Q: What does r2SCAN+rVV10 give for the band of the Si-O stretch of O bonded to Al and Si (mixed with the Al-O stretch of O bonded to Al and Si; one mode per cell) at the reacting site after the step Al-O-H* + HfCl4 → Al-O-HfCl3* + HCl (earlier: AlMe3 monomer binds at O-H and loses Me as CH4, then H2O replaces the grafted group's Me with OH, releasing CH4 (twice)) on hydroxylated α-cristobalite SiO$_2$(101) (single silanols, 4.9 OH/nm²) (A$_{cell}$ = 1.6 nm²) (remark: not checked against measurements; the product may have lower forms)?
A: The IR intensity per cell with the field normal to the surface is 130 km/mol.

Q: What does PBEsol give for the band of the C-H stretch of CH3 bonded to N (the highest in wavenumber of 3 such; 2 modes per cell) at the reacting site after the step N-H* + Hf(NMe2)4 → N-Hf(NMe2)3* + HNMe2 on amorphous Si$_3$N$_4$ surface terminated with 4.3 NH$_2$ and 4.3 NH groups per nm² (A$_{cell}$ = 1.2 nm²) (remark: not checked against measurements; one small patch, and a learned potential made the glass; the product may have lower forms; rough, from few k-points)?
A: The in-plane infrared intensity I$_x$ + I$_y$ per cell is 71 km/mol.